At the DFT-r2SCAN level, triclinic Zr₅YBaCs₁₁As₁₂ (P1) shows a calculated E_g of 0.92 eV.
According to DFT-HSE06, tetragonal Ga₂MgTe₂ (I4₁/amd) has a calculated E_g of 0.34 eV.
At the r²SCAN+rVV10 level, orthorhombic ZrTeSe₂ (Pmn2₁) shows a calculated E_g of 0.42 eV.
At the r²SCANh level, tetragonal Sn₅AlIr₄ZrSc₄Li₅ (I4̄) shows a calculated E_g of 1.04 eV.
At the G0W0 with spin-orbit coupling level, ZnSiAs2 (P-42c) shows a calculated E_g of 1.04 eV. Experiment gives ZnSiAs2 (chalcopyrite, I-42d) a band gap of 1.7 eV (300 K, direct).
According to r²SCAN+rVV10, Bi (C2/m) has a calculated E_g of 0.00 eV. As measured, Bi (phase not stated) has a band gap of 0.8 eV (monolayer, planar honeycomb bonded to SiC(0001), topologically nontrivial gap).
According to DFT-HSE06, tetragonal BiLiSe₂ (P4₁2₁2) has a calculated E_g of 0.90 eV.
At the DFT-r2SCAN level, AgCdZn2 (Cmcm) shows a calculated E_g of 0.00 eV.